First-principles data

orthorhombic francium zinc telluride (Fr<sub>2</sub>ZnTe<sub>2</sub>) (space group Ibam) | DFT-r2SCAN | hole mass (harmonic mean over directions): 1.148 m_e